DFT results

formula & symmetry & method & quasi-static Q$_{LSPR}$ (−ε$_{1}$/ε$_{2}$) at 1064 nm & 1064 nm reflectivity [%] & daylight transmittance at a film thickness of 10 nm [%] & reflectance difference between polarizations at 1064 nm [points] \\
\hline
RbC$_{4}$H & R$\bar{3}$m & r2SCAN+rVV10 & 0.00 & 16 & 80 & 15 \\